Simulation summary

ordered Na$_2$MgSe$_{0.5}$S$_{1.5}$ (No. 1)
functional: r2SCAN
configurational energy (Fmm2 ordering taken as zero): -0.017 meV per atom